compound  system  method  remark  result
O3 over fluorinated c-In2O3(111) (bixbyite, 3.4 F_br per nm²)  not dissociated, surface concentration 0.56E14 cm-2  HSE06-D3//r2SCAN+rVV10  not checked against measurements  E_ads (negative for stable adsorption) -0.42 eV
asymmetric CSL boundary of fcc Cu with an N interstitial, Σ75, 52.2°, (3 -4 0)/(2 -11 10)  MLIP stability rank 82/90 (rank 1 most stable), solute coverage 1.04 atoms/nm²  PBEsol + Landauer transport  the same calculation in r2SCAN missed its lab check on pure metals' clean boundaries  impurity-induced excess boundary resistance (resistance × area) 0.137 fΩ m²; specific resistance (resistance × area) 0.332 fΩ m²; mean electron reflectivity 28.0 %; Landauer conductance divided by cross-sectional area 0.8420 ×10¹⁵ S/m²
SiH3I adsorbed on Si-terminated C54-TiSi2(111)  -  optB88-vdW//rev-vdW-DF2  the same calculation in rev-vdW-DF2 missed its lab check; a pose with a barely broken bond is lower; some starts fell apart, so it may be short-lived  adsorption energy (negative values indicate binding) -0.44 eV; formation energy relative to SiH4(g), HI(g) and H2(g) -1.11 eV
amorphous oxide with a metal composition of In:Ga:Zn = 5:1:6  Ga atom (bonded to 4 O; 3.15 Å from the defect) at interstitial H (charge -1; as H on metal; nearest metals In at 1.9 Å, Zn at 1.9 Å, Zn at 2.4 Å, In at 2.5 Å and Ga at 3.2 Å)  r²SCAN  not checked against measurements; a learned potential made the glass; usually not the lowest form at this charge; without the cell's charged background, about 0.2 eV higher per unit of positive charge; with the core hole its sign may differ  initial-state chemical shift of the Ga 1s binding energy from its mean in the defect-free film -0.01 eV; ΔE_B(Ga 1s, initial state) with respect to the same site in the defect-free cell -0.20 eV